Calculations on the (110) surface of Ti8ZnSb2 (C2/m) (7.8 Å film) with r2SCAN+rVV10 yield a density of states within about 0.2 eV of the Fermi level of 1.245 states/eV per atom.
With HSE06, we obtain for RuPdSi4 (R-3m) (remark: doubtful: it includes the strain energy of another functional's geometry) a formation energy of -0.3 eV per atom.
With HSE06, we obtain for a Li_Cu center (4-fold site) in Al4 Cu3 La2 Pd1 (No. 21) (1 in 9) a density of states within about 0.4 eV of the Fermi level of 0.549 states/eV per atom.
Calculations on an As_O center in delafossite CuAlO₂ (No. 166) (1 in 14) with HSE06 (remark: doubtful: it includes the strain energy of another functional's geometry) yield a substitution energy of 8.7 eV.
Calculations on the CuMoO₄-III(100) surface (13.9 Å film) with r2SCAN (remark: not the ground state) yield a largest spin moment on one atom of 0.673 μB.
With HSE06, we obtain for the Mo4 Rh1 V5(101) surface (No. 123) (11.9 Å film) a density of states within about 0.2 eV of the Fermi level of 0.652 states/eV per atom.
With HSE12s, we obtain for the Si1 Ta2(100) surface (No. 62) (16.8 Å film) a density of states within about 0.2 eV of the Fermi level of 0.410 states/eV per atom.
Calculations on a (11-20) film of KNaGe2As2 (about 8 Å thick) with HSE12s yield a calculated smallest direct gap of 1.101 eV.
Calculations on Cr1 Ge1 Mn1 V1 (No. 216) with PBEsol (remark: doubtful) yield an elastic Debye temperature of 498.3 K.
With r2SCAN, we obtain for Cu substituting for Ni in VNi2Al (Fm-3m) (1 in 16) a lattice constant a of 5.756 Å, a mean distance from the doped site to its 8 nearest neighbours of 2.518 Å and a change in volume per atom of 0.392 %.
Calculations on the (110) surface of La2RuPd (Fm-3m) (12.6 Å film) with PBEsol yield a density of states within about 0.2 eV of the Fermi level of 0.767 states/eV per atom.
Calculations on Al1 Cu1 Pt2 (No. 139) with r2SCAN+SOC yield a formation energy of -0.7 eV per atom.
With PBEsol, we obtain for Ca3La2 (R-3m) a density of states within about 0.4 eV of the Fermi level of 1.388 states/eV per atom.
With HSE06, we obtain for the Au8 Cu1 Ge2(010) surface (No. 12) (16.0 Å film) (remark: doubtful: it includes the strain energy of another functional's geometry) a surface energy of 0.8 J/m².
With PBEsol+DMFT, we obtain for a neutral Crᵢ center in Al1 Cr1 Se3 (No. 36) (30-atom cell) a largest lasting moment of a d shell in the paramagnet of 4.598 μB and a largest instantaneous moment of a d shell of 4.643 μB.
With r2SCAN, we obtain for Fe16Pt15Sb (I4/mmm) a lattice constant a of 7.689 Å and a lattice constant c of 15.21 Å.
Experimentally, undoped GaAs (cubic, F-43m) has a band gap of 1.42 eV (direct). Calculations on a Hf_Ga center in 2H-GaAs (4.17% Hf) with HISS (remark: doubtful: the k-mesh, or the interpolation on it, may be too coarse) yield a calculated widest gap near the Fermi level of 1.602 eV.
With r2SCAN, we obtain for tetragonal CsAuBr3 perovskite (I4/mmm) a volume of 35 Å³ per atom.
Calculations on a (001)-oriented slab of Au3 La3 Y2 (about 11 Å thick (on the ordered crystal's own axes), with Gd for the outermost Y) with PBEsol yield a calculated band gap of 0.0 eV.
In experiments on MoO3 (Pnma), the formation enthalpy is -770 kJ/mol (298 K). With r2SCAN+rVV10, we obtain for beta′-MoO₃ a formation energy of -2.1 eV per atom.
With AM05, we obtain for Cd substituting for In (site 1 of 3) in In3NAsSb (Imm2) (1 in 15) a density of states within about 0.4 eV of the Fermi level of 0.160 states/eV per atom.
Calculations on the (101) surface of Ta3W2Ru (P4/mmm) (12.1 Å film) with MS-B86bl yield a work function of 3.7 eV.
Calculations on Al2S2Te (C2/m) with r2SCAN+D3(BJ) yield an electron effective mass of 0.61 electron masses.
With PBEsol, we obtain for the (100) surface of Cu2In2Sb (C2/m) (4.3 Å film) a density of states within about 0.2 eV of the Fermi level of 0.771 states/eV per atom.